Relaxed structures from a DFT study of one Kr atom in amorphous Sc2O3

They can include metastable forms, forms that only their symmetry keeps from distorting, and reference structures, such as a clean host or a free molecule. Many lattices were held, and may come from another functional. Learned potentials proposed many of the starting structures, and made any amorphous part.

A cell of the film (63 O and 42 Sc atoms), relaxed in r2SCAN+rVV10:
105
Lattice="11.0257 -0.1217 -0.1892 -0.119 10.6188 0.1694 -0.1896 0.1707 10.7749" pbc="T T T"
O 2.904 3.09 0.024
O 9.882 8.91 -0.027
O 5.239 1.67 0.054
Sc 2.459 5.557 0.103
Sc 3.163 0.87 0.227
O 4.469 5.184 0.265
O 7.387 6.813 0.491
O 4.437 7.573 0.562
O 1.696 9.892 0.643
Sc 9.004 -0.001 0.785
O 1.645 7.349 0.757
Sc 5.815 8.938 0.868
O 6.659 4.049 1.035
O 9.417 4.452 0.957
O 8.195 1.7 1.521
O 0.511 3.001 1.742
O 10.358 6.854 1.719
Sc 6.173 1.57 1.821
Sc 5.656 5.921 1.762
Sc 0.607 8.737 1.987
Sc 2.741 3.253 2.079
O 2.102 5.182 2.129
O 2.532 1.177 2.202
Sc 8.318 7.281 2.328
O 8.128 9.292 2.327
O 5.414 10.33 2.294
Sc 8.224 3.632 2.356
O 10.56 10.266 2.37
Sc 0.012 5.006 2.545
O 6.174 7.704 2.562
O 4.631 2.61 2.767
Sc 0.624 1.419 3.046
O 4.609 5.36 3.444
O 7.471 5.44 3.353
O 9.814 3.889 3.655
O 1.528 8.173 3.669
Sc 2.697 6.256 3.755
O 7.25 2.54 3.919
Sc 5.762 9.107 3.924
O 1.947 2.931 4.039
Sc 3.486 1.386 4.149
Sc 5.679 3.749 4.14
O 9.235 7.576 4.112
Sc 9.089 9.817 4.079
O 10.054 1.066 4.313
O 0.812 5.677 4.41
O 4.054 7.774 4.403
O 1.818 0.311 4.722
O 7.233 10.153 4.939
O 4.424 10.358 4.948
Sc 9.044 2.746 5.114
Sc 0.11 7.473 5.148
Sc 2.713 9.124 5.076
Sc 8.244 6.185 5.242
O 4.833 2.333 5.369
Sc 5.02 6.357 5.513
O 6.707 7.452 5.567
O 10.511 9.33 5.572
Sc 1.232 3.974 5.671
O 3.165 5.212 5.725
Sc 6.312 0.927 5.772
Sc 0.341 0.757 6.029
O 5.922 4.598 6.057
O 10.692 2.552 6.257
O 8.66 4.524 6.425
O 1.763 7.922 6.351
O 9.946 6.769 6.543
O 7.883 1.963 6.781
O 2.37 2.656 6.843
Sc 4.147 3.557 6.876
O 4.596 7.126 7.304
Sc 6.275 8.589 7.288
O 0.947 5.119 7.372
Sc 2.518 6.378 7.397
Sc 10.112 8.63 7.439
O 5.682 10.47 7.513
O 10.53 0.137 7.649
Sc 7.091 3.79 7.627
Sc 10.083 5.108 7.903
O 8.195 8.835 7.868
Sc 9.559 1.878 8.076
O 5.467 2.578 8.263
O 3.484 4.528 8.556
Sc 1.849 3.153 8.758
O -0.104 3.298 8.885
O 8.563 3.704 9.087
O 6.209 5.09 9.063
O 0.479 8.592 9.148
Sc 5.666 0.607 9.203
O 6.017 8.222 9.24
O 1.838 1.206 9.347
O 9.067 6.53 9.263
O 2.789 6.984 9.283
Sc 4.835 6.645 9.384
Sc 7.95 8.373 9.779
Sc 0.159 10.533 9.912
O 9.89 1.254 10.102
Sc 4.844 3.707 10.069
O 0.363 5.308 10.31
O 4.085 10.172 10.268
Sc 7.772 5.197 10.37
Sc 10.671 7.102 10.397
Sc 2.648 8.668 10.378
O 7.043 10.285 10.509
Sc 10.297 3.287 10.611

A cell of the film with one added Kr (1 Kr, 63 O and 42 Sc atoms), relaxed in r2SCAN+rVV10:
106
Lattice="10.5158 -0.1217 0.1076 -0.1169 10.9797 0.0817 0.1047 0.0824 10.8449" pbc="T T T"
Sc 0.871 6.826 0.201
O 3.9 1.417 0.484
O 3.508 9.839 0.914
O 6.115 10.547 0.863
O 7.879 8.029 1.034
Sc 10.213 1.281 1.125
Sc 6.852 3.712 1.067
O 8.19 5.323 1.214
Sc 9.885 4.155 1.297
O 2.648 6.738 1.292
O -0.009 8.352 1.396
Sc 2.638 2.818 1.528
O 8.866 10.618 1.518
O 8.49 2.595 1.793
O 1.251 0.213 2.005
Sc 4.8 0.515 2.051
O 0.146 5.855 2.05
Sc 3.959 8.323 2.075
O 0.601 2.974 2.206
Kr 5.413 5.723 2.198
Sc 7.168 9.523 2.325
O 5.868 2.558 2.413
Sc 8.878 6.838 2.445
O 3.133 4.256 2.856
Sc 10.34 9.709 2.86
O 3.407 1.657 3.113
Sc 2.001 5.88 3.072
O 5.721 8.404 3.223
O 6.478 0.072 3.448
O 3.812 10.071 3.371
Sc 7.61 1.751 3.503
O 8.684 8.693 3.566
O 3.318 7.342 3.765
Sc 4.537 3.179 3.975
O 7.513 6.281 3.991
Sc 2.415 0.175 4.098
O 9.355 0.828 4.112
Sc 0.089 2.669 4.138
O 0.848 9.677 4.509
O 9.232 3.98 4.598
O 0.922 6.739 4.603
Sc 5.092 6.872 4.656
O 5.213 4.891 4.857
Sc 5.238 9.972 4.889
O 6.809 2.73 5.06
O 1.285 3.912 5.184
Sc 8.039 7.837 5.247
O 1.147 1.281 5.269
Sc 2.131 8.221 5.331
Sc 7.471 4.751 5.379
Sc 10.497 5.225 5.72
O 3.883 2.699 5.776
O 6.138 8.289 5.828
O 3.37 10.199 5.885
Sc 9.994 10.691 5.944
O 8.793 6.272 6.228
O 3.759 6.938 6.296
O 6.053 0.134 6.41
Sc 2.052 2.604 6.565
O 8.835 9.011 6.692
Sc 4.487 4.478 6.778
Sc 7.024 1.929 6.865
O 6.344 5.593 6.981
O 8.665 0.679 7.13
O 1.331 8.002 7.12
O 8.213 3.529 7.514
O 0.566 10.686 7.509
Sc 4.234 0.035 7.563
O 2.627 4.335 7.628
O 0.239 5.608 7.648
Sc 5.454 7.376 7.64
Sc 2.321 6.348 7.819
Sc 7.283 9.884 7.782
O 5.572 3.132 7.861
Sc 9.273 7.09 8.037
O 0.518 2.669 8.067
O 5.217 9.269 8.218
O 3.199 1.791 8.44
O 4.365 5.951 8.556
Sc 10.077 0.775 8.708
Sc 6.809 4.518 8.664
O 7.339 7.828 8.684
Sc 1.326 9.255 8.677
Sc 9.751 4.047 8.759
O 5.825 0.593 9.133
O 3.05 10.163 9.248
O 8.472 5.586 9.291
Sc 1.98 3.381 9.402
O 8.3 10.399 9.51
Sc 4.775 2.338 9.629
O 2.346 7.204 9.614
O 10.296 7.888 9.659
O 9.319 1.949 10.224
Sc 4.928 9.699 10.212
O 0.439 10.631 10.175
O 6.737 2.79 10.262
O 0.517 4.766 10.342
Sc 7.478 0.896 10.458
O 6.043 5.233 10.471
Sc 4.04 6.088 10.505
Sc 7.221 6.838 10.525
O 3.486 4.014 10.621
O 1.498 2.073 10.838
Sc 9.425 9.278 10.844
Sc 2.389 0.203 10.86
O 5.222 7.813 10.943

A cell of the film with one added Kr (1 Kr, 63 O and 42 Sc atoms), relaxed in r2SCAN+rVV10:
106
Lattice="10.5158 -0.1217 0.1076 -0.1169 10.9797 0.0817 0.1047 0.0824 10.8449" pbc="T T T"
Sc 2.215 0.124 0.148
Sc 0.811 6.77 0.229
O 5.015 7.931 0.338
O 3.847 1.46 0.376
O 6.186 10.794 0.813
O 7.799 8.119 1.012
O 3.541 10.011 1.014
O 8.083 5.431 1.142
Sc 6.636 3.916 1.176
O 2.554 6.96 1.31
O 8.891 10.582 1.321
Sc 10.045 1.338 1.439
Sc 2.54 2.832 1.414
Sc 9.705 4.216 1.398
O 10.367 8.213 1.421
O 5.413 5.523 1.53
O 8.307 2.692 1.746
O 1.216 0.247 2.028
Sc 4.82 0.629 2.01
O 0.078 5.915 2.134
Sc 3.92 8.439 2.074
O 0.567 3.051 2.199
Sc 7.218 9.689 2.25
O 5.801 2.537 2.395
Sc 8.818 6.945 2.366
O 3.048 4.357 2.693
Sc 10.294 9.668 2.77
O 3.308 1.71 2.995
Sc 1.997 5.991 3.098
O 5.824 8.446 3.097
O 3.908 10.164 3.32
Sc 5.507 6.42 3.376
O 6.522 0.118 3.474
O 9.422 0.967 3.479
Sc 7.551 1.881 3.525
O 8.65 8.739 3.58
Sc 4.445 3.283 3.728
O 3.468 7.308 3.766
Sc 2.382 0.11 3.946
O 7.478 6.255 3.88
Sc 0.116 2.588 4.141
O 0.972 9.459 4.319
O 9.093 3.835 4.539
O 5.24 4.916 4.586
O 1.088 6.537 4.823
Sc 5.25 9.812 4.766
O 6.532 2.718 5.071
O 1.155 1.106 5.217
Sc 7.807 7.863 5.232
O 1.127 3.758 5.397
Sc 7.357 4.666 5.449
Sc 2.362 8.086 5.422
O 3.808 2.797 5.567
Sc 10.344 5.129 5.745
O 3.289 10.011 5.686
O 5.949 8.231 5.879
Sc -0.021 10.074 6.053
O 8.712 6.384 6.189
Sc 4.28 4.652 6.447
O 3.498 6.477 6.366
Kr 8.764 1.287 6.513
Sc 5.378 1.869 6.52
O 5.76 10.902 6.498
O 8.63 9.18 6.646
Sc 2.014 2.421 6.663
O 6.079 5.67 6.866
O 0.66 8.323 6.901
O 8.175 3.899 7.355
Sc 5.038 7.368 7.51
Sc 3.97 10.35 7.581
O 3.616 1.391 7.737
O 2.691 4.355 7.709
O 0.127 5.625 7.678
O 3.037 8.352 7.742
O 0.695 10.944 7.671
O 5.3 3.371 7.81
Sc 1.999 6.433 7.756
Sc 9.319 7.215 8.01
Sc 7.225 9.96 7.979
O 0.589 2.855 8.157
Sc 6.664 4.667 8.506
O 5.461 9.114 8.493
Sc 1.402 9.339 8.664
Sc 9.513 4.079 8.832
O 5.965 0.709 9.073
Sc 10.505 1.038 9.205
O 7.933 8.323 9.175
O 8.262 5.735 9.279
O 8.513 10.887 9.33
O 5.456 6.174 9.357
O 3.088 10.289 9.438
Sc 4.649 2.294 9.461
Sc 1.837 4.016 9.491
O 0.095 7.947 9.5
O 2.361 6.215 9.677
O 9.229 2.337 10.181
O 6.459 3.175 10.228
O 0.506 10.483 10.232
Sc 7.478 1.228 10.343
Sc 4.958 9.865 10.344
O 0.235 4.891 10.452
Sc 7.043 6.985 10.518
O 3.495 3.992 10.625
Sc 9.293 9.238 10.611
O 1.364 2.07 10.657
Sc 4.07 6.058 10.88

A cell of the film with one added Kr (1 Kr, 63 O and 42 Sc atoms), relaxed in r2SCAN+rVV10:
106
Lattice="10.5158 -0.1217 0.1076 -0.1169 10.9797 0.0817 0.1047 0.0824 10.8449" pbc="T T T"
Sc 2.348 0.038 0.048
O 1.426 1.988 0.032
O 5.104 7.807 0.144
Sc 0.62 6.785 0.174
O 3.918 1.455 0.524
Sc 8.573 4.294 0.47
O 7.682 8.334 0.706
O 6.27 10.798 0.856
O 6.872 5.37 0.951
O 9.214 6.144 0.999
O 3.713 9.882 0.96
Sc 10.171 1.512 1.147
O 0.336 8.546 1.099
Sc 5.274 4.11 1.28
O 2.53 6.736 1.379
O 9.135 10.655 1.548
O 8.529 2.602 1.737
Sc 2.481 2.372 1.807
O 1.531 0.163 2.054
Sc 4.916 0.51 2.072
Sc 4.213 8.236 2.094
Sc 7.734 6.841 2.17
O 4.851 6.049 2.327
Sc 7.398 9.782 2.271
O 0.643 2.695 2.435
O 5.869 2.577 2.46
O 3.462 3.924 2.507
Sc 0.034 9.686 2.623
Kr 0.242 5.439 2.779
O 6.14 8.334 3.028
Sc 2.958 5.743 3.25
O 3.532 1.493 3.319
O 8.801 8.493 3.307
O 4.061 10.011 3.367
O 6.603 0.141 3.471
Sc 7.667 1.949 3.467
O 7.351 6.048 4.016
O 3.641 7.595 3.983
Sc 4.61 3.012 4.086
O 9.299 0.776 4.226
Sc 2.418 10.928 4.191
Sc 0.129 2.441 4.29
Sc 5.42 6.642 4.325
O 0.956 9.458 4.468
O 9.237 3.73 4.681
O 4.373 4.958 4.714
Sc 5.379 9.875 4.863
O 6.64 2.857 5.047
O 1.686 6.314 5.024
Sc 8.134 7.811 5.048
O 1.285 1.056 5.279
O 1.262 3.623 5.471
Sc 7.697 4.638 5.523
Sc 0.165 5.21 5.533
Sc 2.342 8.153 5.469
O 6.216 8.165 5.694
O 3.89 2.567 5.883
O 3.479 10.031 5.932
Sc 10.052 10.627 5.887
O 8.981 6.291 6.002
O 6.122 0.071 6.395
O 8.901 9.008 6.499
Sc 2.102 2.301 6.749
Sc 4.366 4.41 6.666
O 6.2 5.495 6.716
Sc 6.963 1.888 6.814
O 3.752 6.919 6.811
O 8.698 0.706 7.106
O 1.103 8.021 7.128
O 8.147 3.574 7.364
Sc 5.573 7.348 7.539
O 0.574 10.739 7.507
O 0.159 5.553 7.56
Sc 2.094 6.267 7.727
Sc 9.55 7.287 7.749
Sc 4.229 10.896 7.677
O 5.54 3.095 7.814
Sc 7.431 9.91 7.786
O 2.774 4.341 7.875
O 0.624 2.67 8.187
O 5.469 9.249 8.306
O 3.237 1.557 8.414
O 7.626 7.816 8.443
Sc 9.722 3.95 8.63
Sc 6.701 4.498 8.593
Sc 10.075 0.808 8.723
Sc 1.352 9.33 8.665
O 5.881 0.735 9.107
O 5.517 6.063 9.22
O 3.164 10 9.285
O 8.339 5.293 9.456
O 8.319 10.581 9.545
Sc 4.665 2.376 9.56
Sc 1.894 3.592 9.647
O 2.304 6.928 9.57
O 10.311 7.932 9.554
O 9.176 2.263 10.066
O 0.505 10.704 10.074
Sc 7.102 6.976 10.238
O 0.356 4.682 10.296
Sc 5.102 9.787 10.29
Sc 7.389 1.268 10.426
O 6.47 3.188 10.394
O 3.77 4.207 10.593
Sc 3.869 6.347 10.635
Sc 9.472 9.337 10.78

A cell of the film with one added Kr (1 Kr, 63 O and 42 Sc atoms), relaxed in r2SCAN+rVV10:
106
Lattice="10.5158 -0.1217 0.1076 -0.1169 10.9797 0.0817 0.1047 0.0824 10.8449" pbc="T T T"
O 3.859 1.437 0.491
O 5.076 7.889 0.522
O 8.033 5.306 0.826
O 6.145 10.71 0.971
O -0.047 8.187 1.13
O 3.518 10.008 1.122
Sc 10.141 1.28 1.285
O 0.152 5.536 1.293
O 2.607 6.938 1.291
O 7.904 8.014 1.257
Sc 2.539 2.861 1.404
Sc 6.624 3.786 1.369
O 8.974 10.432 1.47
O 5.56 5.527 1.582
O 8.051 2.01 1.655
O 1.037 10.951 1.934
Sc 4.74 0.556 2.151
Sc 9.178 6.647 2.174
Sc 3.757 8.422 2.242
O 0.676 2.618 2.421
Sc 7.197 9.588 2.362
O 3.164 4.455 2.471
O 5.748 2.567 2.676
Sc 10.3 9.361 2.772
Sc 1.795 5.893 2.906
O 3.305 1.764 2.983
Kr 8.874 4.086 3.118
O 5.615 8.436 3.264
Sc 5.58 6.409 3.398
O 6.307 0.021 3.568
Sc 2.037 0.393 3.633
Sc 7.47 1.616 3.641
O -0.037 7.065 3.645
O 3.527 10.076 3.708
Sc 4.281 3.381 3.802
O 7.52 6.357 3.851
O 3.054 7.272 3.87
O 8.581 9.271 3.863
O 9.338 1.125 4.265
Sc 0.188 2.854 4.365
O 1.26 4.65 4.455
O 0.798 9.796 4.468
O 5.338 4.926 4.69
Sc 5.224 9.813 5.051
O 1.295 1.468 5.186
O 7.01 2.803 5.232
Sc 8.011 7.945 5.223
Sc 2.335 8.652 5.214
Sc 10.491 5.76 5.442
Sc 7.414 4.842 5.455
O 3.844 2.794 5.627
O 9.485 3.963 5.75
Sc 9.857 10.701 5.835
O 6.263 8.307 6.076
O 8.663 6.364 6.223
O 3.549 9.832 6.319
O 6.063 0.019 6.52
Sc 4.52 4.458 6.633
Sc 2.324 2.214 6.76
O 3.934 6.467 6.847
O 8.937 8.932 6.81
O 1.499 8.004 6.859
Sc 6.929 1.836 6.952
O 8.629 0.55 7.082
O 6.41 5.426 7.074
O 0.295 5.819 7.27
O 0.593 10.892 7.336
O 2.701 4.189 7.584
Sc 5.493 7.226 7.709
Sc 9.801 3.971 7.757
Sc 2.199 6.232 7.802
O 0.592 2.608 7.897
O 5.485 3.148 7.892
Sc 7.413 9.837 7.909
Sc 4.333 10.777 7.888
O 8.111 2.98 8.042
Sc 9.315 7.101 8.075
O 3.232 1.536 8.427
Sc 1.387 9.422 8.374
O 5.5 9.11 8.571
Sc 10.014 0.847 8.696
Sc 6.876 4.399 8.788
O 8.752 5.281 9.095
O 5.847 0.677 9.24
Sc 1.922 3.409 9.335
O 0.139 8.019 9.311
O 7.907 8.02 9.289
O 3.094 9.981 9.387
O 5.687 5.991 9.532
Sc 4.717 2.345 9.637
O 2.824 6.847 9.557
O 8.309 10.683 9.608
O 0.782 4.964 9.685
O 0.426 10.604 9.959
O 9.433 2.254 10.338
O 6.498 3.102 10.451
O 3.509 4.005 10.499
Sc 4.999 9.751 10.467
Sc 7.514 1.182 10.643
Sc 9.35 9.177 10.637
Sc 2.33 0.181 10.806
O 1.435 2.078 10.804
Sc 9.652 4.353 10.779
Sc 1.168 6.911 10.777
Sc 4.101 5.988 10.922
Sc 6.934 6.955 10.852
